- Cr2ReO6 (P4_2/mnm), (100) surface, thickness t = 9.0 Å: HISS largest atomic spin magnetic moment 2.582 μ_B
- MgRbSb (P4/nmm): DFT-PBEsol Debye temperature from elastic constants 195.2 K
- Al5PdY3 (P-62m), (10-10) surface, thickness t = 18.1 Å: DFT-HSE06 work function φ 3.43 eV
- MgCa4Te4S (Immm): DFT-r2SCAN avg. distance from Te to its 6 NNs 3.131 Å